| formula | symmetry | experimental value | method | enthalpy of formation [eV per atom] |
|---|---|---|---|---|
| Li3MgCd2Te3Br3 | Pmn21 | - | DFT (r2SCAN) | -1.20 |
| rock-salt BaS | Fm-3m | formation enthalpy = -111.2 kcal/mol (291 K) | r2SCAN+rVV10 | -2.45 |
| α-cobalt(II) pyrophosphate | No. 14 | - | r2SCAN+U | -2.13 |
| WIr₇ | No. 225 | - | DFT (r2SCAN) | -0.15 |
| Pt₄Zn | No. 87 | - | DFT (r2SCAN) | -0.26 |
| Na2B5C2N3 | C2/c | - | DFT (r2SCAN) | -0.80 |
| Be₆Ga₈AlSi₆B₃N₂₄ | No. 1 | - | hybrid DFT (HSE06) | -0.98 |
| Pd2CuGa | I4/mmm | - | DFT (r2SCAN) | -0.49 |
| KSrBiMoO₆ | No. 33 | - | HSEsol | -2.10 |
| Ag₁₂Hg₆SnGe₆S₂₃ | No. 1 | - | r2SCANh | -0.30 |
| MgAs₂O₅ | No. 2 | - | DFT (r2SCAN) | -1.78 |
| FrIr₂B₂ | No. 139 | - | r2SCAN+rVV10 | -0.22 |
| Cs₂RbBi₂Ta₃O₁₂ | No. 11 | - | r2SCAN+rVV10 | -2.44 |
| Mg₃TeSe₂ | No. 9 | - | r2SCAN+rVV10 | -1.30 |
| BiIn₂AsS₂ | No. 156 | - | rev-vdW-DF2 | -0.33 |
| Ba₅BiI₅ | No. 12 | - | r2SCAN+rVV10 | -1.71 |